With HSE06 on r²SCAN+rVV10 geometries, we obtain for scandium- and fluorine-doped TiO$_{2}$ of the α-PbO$_{2}$ type (1 Sc in place of titanium and 1 F in place of oxygen in 8 formula units) (fully optimized lattice, most stable atomic arrangement found) (remark: the same calculation in r2SCAN+rVV10 missed its lab check; these methods wrongly put other TiO2 phases below rutile; the α-PbO2-type cell's phonons weren't tested) an energy relative to the rutile phase of 4.8 meV per formula unit.

With harmonic transition-state theory on optB88-vdW//rev-vdW-DF2, we obtain for *C$_{2}$H$_{2}$ + *O → *CHC + *OH on Rh(111) (remark: the same calculation in rev-vdW-DF2 missed its lab check on barriers) a log10 of the forward rate constant in s⁻¹ (200 °C, per site at unit coverages) of -4.4, a log10 of the forward rate constant in s⁻¹ (300 °C, per site at unit coverages) of -1.2, a log10 of the forward rate constant in s⁻¹ (400 °C, per site at unit coverages) of 1.0 and a log10 of the backward rate constant in s⁻¹ (300 °C, per site at unit coverages) of 3.6.

Calculations on Ge-doped 4H-SiC (P6₃mc, 3.0×10²¹ cm⁻³, 6.25% of C sites substituted) (periodic array of neutral dopants, site beside 4 Si (hexagonal), at the undoped r2SCAN lattice, site symmetry 3m) with DFT (r2SCAN) (remark: not checked against measurements; another form is close in energy, and other methods may prefer it) yield a mean nearest-neighbor distance of Ge of 2.118 Å, a shortest nearest-neighbor distance of Ge of 2.108 Å, a longest nearest-neighbor distance of Ge of 2.149 Å, a displacement of Ge from the lattice site of 0.04 Å, a mean nearest-neighbor distance of the replaced atom in the undoped host of 1.886 Å and a mean linear lattice strain if the cell were freed of 1.790 %.

With ωB97M-V/SMD//B3LYP-D4, we obtain for the second intermediate in the aqueous cleavage of the Si-N bond of Si(NHSiH3)2F-NHSiH3 (a cluster model of silicon nitride) by H2F3⁻ (3 further explicit waters, etchant at 1 mol/L, associative path; at this point: adduct) a Si-N Wiberg bond order (bond to the leaving group) of 0.76, an intrinsic atomic orbital charge on the central Si of 1.83 e and an intrinsic atomic orbital charge on the leaving N of -1.17 e.

With r²SCAN+rVV10, we obtain for a 6-atom Cu cluster on monolayer WSe2 (unreacted with the surface) (remark: this method missed its lab check) an energy of the heaped or upright form less the flat-lying form of -0.21 eV.

With HSE06-D3//r²SCAN+rVV10, we obtain for RuO$_{4}$ adsorbed on amorphous SiO$_{2}$ with 2.1 OSiMe3 and 2.1 OH per nm² (associative (non-dissociative) adsorption at 0.69 nm⁻²) (remark: not checked against measurements; distant slab atoms move, so it may depend on the cell's size; one small patch, and a learned potential made the glass; the surface is metastable, as it has a lower form; at best metastable, as a reacted form is lower in r2SCAN+rVV10) an adsorption energy (negative if bound) of -0.59 eV.

With LAK on r²SCAN geometries, we obtain for a Zn atom (bonded to 4 O and 1 H; to 4 O without the defect; 1.84 Å from the defect) at an O vacancy holding one H (charge -1; as H on metal; the missing O was bonded to 1 Ga and 3 Zn; nearest metals Zn at 1.8 Å, Zn at 1.9 Å, Zn at 2.0 Å, Ga at 3.0 Å and In at 3.3 Å) in amorphous InGaZnO$_{4}$ (a-InGaZnO$_{4}$) (remark: such values missed their lab check; a learned potential made the glass; it may ionize in a larger cell; metals trap two of the electrons, and in HSE06 such forms are almost never as stable as charge +1) a quadrupole coupling C_Q of ⁶⁷Zn of 21.9 MHz.

With r²SCAN on HSE06 geometries, we obtain for the (B$_\text{Si}$–Ga$_\text{Si}$) defect complex in diamond cubic silicon (charge -1, spin 1/2, about C3v symmetry, nucleus: B with 3 Si at 2.05 Å and 1 Ga at 2.32 Å, part of the defect and with the most spin) (remark: probably depends on the cell's size; in a test radical the isotropic part was over 25% off the all-electron value) an isotropic ¹¹B hyperfine coupling a of 27.9 MHz and an axial ¹¹B hyperfine coupling b (A∥ = a + 2b) of 12.0 MHz.

With transition-state theory on HSE06-D3(BJ)//r²SCAN+rVV10, we obtain for tricarbonyl(2,3-dimethylbutadiene)ruthenium adsorbed on a full inhibitor layer of acetic acid (bound by AcOH + NH2* → C2H3O2* + NH3; 4.3 per nm²) on amorphous Si$_{3}$N$_{4}$ with surface densities of 4.3 NH$_{2}$ and 4.3 NH per nm² (supercell area of 1.16 nm²) (remark: not checked against measurements; one patch of a glass that a learned potential made; the slab has a lower form; with estimated vibrations) a Arrhenius activation energy of molecular desorption (250 °C) of 0.59 eV, a log10 of the rate constant of molecular desorption in s⁻¹ (150 °C) of 11.4 and a log10 of the rate constant of molecular desorption in s⁻¹ (250 °C) of 12.7.

Calculations on electron-induced dipolar dissociation (DD) of an isolated Cu(PF$_{3}$) molecule into Cu⁺ and [PF$_{3}$]⁻ with B2GP-PLYP-D3(BJ)//ωB97X-D3(BJ) (remark: not checked against measurements) yield a thermochemical threshold energy at 0 K of 8.51 eV.

Calculations on a rutile cell of 16 TiO$_{2}$ formula units with 2 Ti replaced with Al and 1 O atom removed (lowest-energy config. found, (101) film strained to match SnO$_{2}$, s.g. P1, ideal rutile axes, monodomain, 0 K, const. strain) with DFT (PBEsol) (remark: the same calculation in r2SCAN+rVV10 missed its lab check; the rutile cell can't hold a distortion that may lower it; for one orientation of the dopants; the cell is polar, so this may be a frozen ferroelectric's response; undoped rutile TiO2 comes out much too soft) yield a mean static permittivity of 68.6, a static permittivity normal to the film of 81.6, a static permittivity along a of 69.5, a static permittivity along b of 56.6 and a static permittivity along c of 79.8.

With DFT (r2SCAN), we obtain for a Ga atom (bonded to 4 O; 3.12 Å from the defect) at an O vacancy holding one H (charge -1; as H on metal; the missing O was bonded to 1 In and 2 Ga; nearest metals Ga at 1.8 Å, Ga at 2.0 Å, Ga at 2.8 Å, In at 3.0 Å and Zn at 3.3 Å) in amorphous In-Ga-Zn oxide (In:Ga:Zn = 1:3:2) (remark: such values missed their lab check; a learned potential made the glass; metals trap two of the electrons, and in HSE06 such forms are almost never as stable as charge +1; includes a lasting rearrangement of the glass) a quadrupole coupling C_Q of ⁷¹Ga of 17.1 MHz and a field-gradient asymmetry η of 0.68.